First-principles data

r2SCAN meta-GGA gives Y2Ni3CuGa4 [P-4m2] an ε1 at 633 nm of -8.9 and an imaginary part of the dielectric function at 633 nm of 13.

r2SCAN meta-GGA predicts that Pd3PtGa [Pnma] has an ε1 at 633 nm of -8.9 and an imaginary part of the dielectric function at 633 nm of 22.

r2SCAN meta-GGA predicts that SrAgGe [P-6m2] has an ε1 at 633 nm of 16 and an imaginary part of the dielectric function at 633 nm of 15.

r2SCAN meta-GGA gives HfTiPd [I4mm] an ε1 at 633 nm of -7.1 and an imaginary part of the dielectric function at 633 nm of 24.

r2SCAN meta-GGA gives Sr4RhAu [P4/mmm] an ε1 at 633 nm of -8.8 and an imaginary part of the dielectric function at 633 nm of 13.

r2SCAN meta-GGA predicts that rammelsbergite (NiAs2) [Pnnm] has an ε1 at 633 nm of 11 and an imaginary part of the dielectric function at 633 nm of 30.

r2SCAN meta-GGA predicts that Ca3Ag7Ga4 [C2/m] has an ε1 at 633 nm of -14 and an imaginary part of the dielectric function at 633 nm of 16.

r2SCAN+rVV10 gives TbZrSb [I4/mmm] an ε1 at 633 nm of 3.2 and an imaginary part of the dielectric function at 633 nm of 14.

r2SCAN meta-GGA predicts that In11Sn [P6/mmm] has an ε1 at 633 nm of -43 and an imaginary part of the dielectric function at 633 nm of 16.

r2SCAN meta-GGA gives Mg5Zn [P4/mmm] an ε1 at 633 nm of -33 and an imaginary part of the dielectric function at 633 nm of 9.2.

r2SCAN meta-GGA predicts that Pt2SnBi [Pmmn] has an ε1 at 633 nm of -14 and an imaginary part of the dielectric function at 633 nm of 20.

r2SCAN meta-GGA gives Hf5Ge3N [P6_3/mcm] an ε1 at 633 nm of 8.7 and an imaginary part of the dielectric function at 633 nm of 16.

r2SCAN meta-GGA predicts that Pt3Ge [Cmcm] has an ε1 at 633 nm of -2.9 and an imaginary part of the dielectric function at 633 nm of 22.

r2SCAN meta-GGA predicts that DyPdTl [P-62m] has an ε1 at 633 nm of 4.0 and an imaginary part of the dielectric function at 633 nm of 18.

r2SCAN meta-GGA gives LaMg6Zn6 [Immm] an ε1 at 633 nm of -26 and an imaginary part of the dielectric function at 633 nm of 28.

r2SCAN meta-GGA gives NaHg5 [Cmmm] an ε1 at 633 nm of -0.53 and an imaginary part of the dielectric function at 633 nm of 18.

r2SCAN meta-GGA gives BaLa4Ag5 [P4/mmm] an ε1 at 633 nm of -1.3 and an imaginary part of the dielectric function at 633 nm of 11.

r2SCAN meta-GGA predicts that Zr2NiAl8 [P4/mmm] has an ε1 at 633 nm of 3.1 and an imaginary part of the dielectric function at 633 nm of 17.

r2SCAN meta-GGA predicts that Ba3Zn3In8 [Immm] has an ε1 at 633 nm of -10 and an imaginary part of the dielectric function at 633 nm of 27.

r2SCAN meta-GGA predicts that HfTa8Nb2 [C2/m] has an ε1 at 633 nm of -5.7 and an imaginary part of the dielectric function at 633 nm of 8.0.

r2SCAN meta-GGA gives Zr3Rh2In3 [P-62m] an ε1 at 633 nm of -0.02 and an imaginary part of the dielectric function at 633 nm of 25.

r2SCAN meta-GGA gives Au6ZnBi [P4/mmm] an ε1 at 633 nm of -17 and an imaginary part of the dielectric function at 633 nm of 17.

r2SCAN meta-GGA predicts that Ni8GaP2 [P-1] has an ε1 at 633 nm of -2.9 and an imaginary part of the dielectric function at 633 nm of 18.

r2SCAN meta-GGA predicts that Cs2PtHg [P-3m1] has an ε1 at 633 nm of 2.5 and an imaginary part of the dielectric function at 633 nm of 3.2.